Calculated properties

According to PBE0-D3(BJ)/SMD//B3LYP-D4, the aqueous cleavage of the Si-O bond of SiF3-OSi(CH3)3 (a cluster model of a silylated oxide or low-k film) by F⁻ (microsolvated by 3 extra waters, 1 mol/L etchant, associative route) (remark: this method missed its lab check) has a ΔG of the first intermediate (adduct) vs. separated reactants at 25 °C of -7.9 kJ mol⁻¹, a Gibbs energy at 25 °C of the second transition state, where the silicon–oxygen bond forms, referenced to infinitely separated reactants of 11.8 kJ mol⁻¹, a free energy of intermediate 2 (an adduct) with respect to the isolated reactants at 25 °C of 8.1 kJ mol⁻¹, a G$_{rel}$ of the 3rd TS (3 H transfers, T = 25 °C, separated reactants as reference) of 38.1 kJ mol⁻¹, a free energy of adduct intermediate IM3 with respect to the isolated reactants at 25 °C of 15.4 kJ mol⁻¹ and a Gibbs free energy of the fourth transition state (Si-O bond cleavage) relative to the separated reactants at 25 °C of 19.6 kJ mol⁻¹.
At the r²SCAN-D4/SMD//B3LYP-D4 level, In–N bond oxidation in In(OH)$_{2}$(H$_{2}$O)-NH$_{2}$ (InN cluster model) by aqueous Br$_{2}$ (multistep oxidation in 1 M etchant with 3 extra explicit solvent waters) (remark: this method missed its lab check; includes the metal's uptake of water; the metal may hold too few waters) shows a Gibbs energy of the first intermediate relative to the separated reactants (with the bond whole and no new group other than water on the metal, 25 °C) of -22.7 kJ/mol, a Gibbs energy of the second intermediate relative to the separated reactants (with the bond whole and no new group other than water on the metal after the oxidant has split, 25 °C) of -28.1 kJ/mol, a ΔG‡ for In-Br bond formation via TS3 measured from the separated reactants at 25 °C of -3.4 kJ mol⁻¹, a Gibbs energy of the third intermediate relative to the separated reactants (with the bond whole and a new group other than water on the metal after the oxidant has split, 25 °C) of -42.7 kJ/mol, a Gibbs free energy of the fourth transition state (In-N bond cleavage) relative to the separated reactants at 25 °C of -13.0 kJ mol⁻¹ and a G(product complex) − G(separated reactants) at 25 °C of -64.7 kJ mol⁻¹.